Crystal; Space group; Case; Theory; Remark; Conduction band minimum below the vacuum level [eV]; experiment
S2Ti; -; ultrathin sheet; r2SCAN meta-GGA; -; 5.8; -
NbO2; P21/c; (001) surface, 10.1 Å film; r2SCAN meta-GGA; -; 4.1; -
AuBr4Rb(001) surface; P21/c; 4.4 Å film; HSE06 hybrid DFT; -; 4.7; -
Al2InNP2(100) surface; Imm2; 5.6 Å film; HSE06 hybrid DFT; -; 4.2; -
SnHgS2; P-3m1; (10-10) surface, 12.6 Å film; AM05; -; 4.9; -
Sn2GeSi; Pm; (010) surface, 14.8 Å film, hydrogen-capped; DFT-LDA; -; 3.8; -
RbMgBi; P4/nmm; (100) surface, 12.4 Å film; revTPSS; -; 2.8; -
As3Ga5Sb2(100) surface; I-4m2; 8.3 Å film; DFT (PBEsol); -; 4.1; -
Br6CdV2; -; neutral bromine vacancy defect (Va_Br) (next to 3 V) in a sheet, 27-atom cell; r2SCAN meta-GGA; not the ground state; 3.4; -
Ca2FeReO6; P21/c; (010) surface, 5.5 Å film; r2SCAN meta-GGA; doubtful; 4.0; -
Ca5MnP4; Cm; (010) surface, 6.1 Å film; r²SCAN+rVV10; not the ground state; 3.4; -
Cu2GeHgS2Se2(110) surface; Fmm2; 5.6 Å film; HSE06 hybrid DFT; -; 4.4; -
AuInTe2; -; ultrathin sheet; vdW-DF-C09; -; 3.9; -
Ta3TeI7; P63mc; sheet, 1 layer; MGGAC; doubtful; 4.7; -
layered LiRhO2; R-3m; (11-20) surface, 4.6 Å film; vdW-DF2; -; 4.6; -
Ge2STe; Pmc21; sheet, 2 layers; rVV10; doubtful; 3.7; -
BaCs2S4Sn2(010) surface; C2/m; 4.1 Å film; r2SCAN meta-GGA; -; 2.5; -
F2H3K5(010) surface; C2/m; 5.8 Å film; DFT (PBEsol); -; 0.8; -
At2Br; C2; ultrathin sheet, 2 layers; r²SCAN+D3(BJ); -; 5.0; -
AgCl; -; slab model of the (001) surface, about 8 Å thick; BLYP; -; 4.4; -
S4SnTi(110) surface; Imma; 7.5 Å film; DFT (PBEsol); -; 5.5; -
CaHPZn(11-20) surface; P63mc; 9.9 Å film; DFT (PBEsol); -; 3.0; -
BiF3(100) surface; Pnma; 13.0 Å film; r²SCAN+D4; -; 2.7; -
FeKMo2O8(10-10) surface; P-3m1; 14.8 Å film; HSE12; -; 4.0; -
CaO3Ti(10-11) surface; R-3; 17.4 Å film; r2SCAN meta-GGA; -; 1.2; -
CaO4W(100) surface; I41/amd; 11.0 Å film; r2SCAN meta-GGA; -; 3.1; -
vacancy-ordered double perovskite Br6PdRb2(110) surface; -; 3.6 Å film; HISS; -; 4.9; -
Bi2O6Se(110) surface; Ccce; 8.0 Å film; SCAN+rVV10; -; 4.0; -
AgZn2GaS4; -; (100) film, about 11 Å thick ({110} on the underlying tetragonal axes), with O for the outermost S; r2SCAN meta-GGA; -; 4.4; -
AgBaSbSe3(010) surface; P21/m; 12.7 Å film; HSE06 hybrid DFT; -; 3.2; -
Mg2Cd3SeTe4; R3m; (11-20) surface, 9.0 Å film; HSE12; -; 3.5; -
Cu2O(100) surface; Cmcm; 5.5 Å film; r2SCAN meta-GGA; -; 4.3; Cu2O (cuprite, Pn-3m): electron affinity 3.3 eV (approximate)